AgBr$_3$ClRb$_2$ (No. 38), neutral v$_{Cl}$ defect, 28-site supercell, all Δμ = 0 relative to the elemental phases by PBEsol -> formation energy E$_f$ 1.14 eV
MgO$_6$V$_2$ (No. 12), neutral Ne$_{i}$ defect, 54-site supercell, all Δμ = 0 relative to the elemental phases by r²SCAN -> formation energy E$_f$ 0.16 eV